Calculated properties

Within PBE, the monoclinic SnGeSTe(010) surface [Cm] (thickness t = 4.2 Å) is found to have an E$_{vac}$ − E$_{VBM}$ of 4.9 eV.
A 2D sheet of rhombohedral SnSb$_{2}$Te$_{4}$ [R-3m] (thickness of 2 layers) was studied in HSEsol, where its E$_{vac}$ − E$_{VBM}$ equals 5.0 eV.